With r2SCAN+rVV10, we obtain for O3/r-TiO2(110) (clean) (non-dissociative adsorption, θ = 0.87 nm⁻²) (remark: the gap nearly closes, so it's sensitive to the cell and method) a shortest bond from adsorbate O to surface Ti of 2.27 Å and a largest change in O-O bond length on adsorption of 0.022 Å.
With vdW-DF2, we obtain for O2 on pristine TiN(111) with an outermost Ti layer (coverage 1.08 per nm², reacted: split into 2 × O (on Ti), 1 O-O bond opened) a shortest bond from adsorbate O to surface Ti of 1.99 Å.